First-principles data

Formula, Symmetry, System, Method, D(E) averaged from about 0.4 eV below to about 0.4 eV above E_F [states/eV per atom]
6R-tantalum diselenide, -, "As incorporated on the Ta sublattice (As(Ta)) (site 2 of 2), 1 of 8 replaced", LDA, 0.404
Zr₅TaN₆, "Pm, no. 6", "S incorporated on the N sublattice (S(N)) (next to 1 Ta and 5 Zr), 1 of 12 replaced", OFR2, 0.354